Computed values

formula & space group & case & method & remark & result & measured \\
\hline
ordered Na$_{0.5}$Li$_{0.5}$Ta$_{0.5}$Nb$_{0.5}$S$_3$ & No. 146 & - & LDA & doubtful: it includes the strain energy of another functional's geometry & energy of mixing from Li2TaNbS6 and Na2TaNbS6 in the R3 structure 12.24 meV/atom & - \\
W$_2$B & No. 140 & - & PBEsol & - & density of states within about 0.4 eV of the Fermi level 0.549 states/eV per atom & - \\
MoVS2Se2 & P-6m2 & Cl substituting for S, 1 in 8 & PBE+D3(BJ) & doubtful & density of states within about 0.4 eV of the Fermi level 0.400 states/eV per atom & - \\
AlN & - & - & HSE06 & - & theoretical smallest direct gap 5.343 eV & band gap 6.2 eV (wurtzite, 298 K) \\
YBi$_2$SbS$_6$ & No. 8 & nanosheet, 2-layer-thick film & HSE06@PBE & doubtful & ionization energy 6.00 eV & - \\
ordered In$_{0.5}$Ga$_{0.5}$Se & No. 160 & nanosheet, 1-layer slab & PET-MAD-S 1.6 (machine-learned potential) & doubtful: it includes the strain energy of another functional's geometry & formation energy -0.64 eV per atom & - \\
ordered Cd$_{0.2}$Zn$_{0.8}$S (100) & No. 119 & d$_{slab}$ = 7.8 Å & PBE & - & mean distance to the nearest neighbour 2.325 Å; distance between the film's outermost nuclei 6.366 Å; shortest distance between two atoms 2.288 Å & - \\
SnZnSe$_2$ & No. 160 & nanosheet, 2-layer-thick film & HSE06@PBE & doubtful & ionization energy 5.09 eV & - \\